Simulation summary

Ni3ISn2N [No. 160] by rSCAN -> computed band gap 0.00 eV
zinc blende AlAs by HSE06@PBE -> computed band gap 2.09 eV; vs observed: band gap 2.16 eV (cubic, indirect)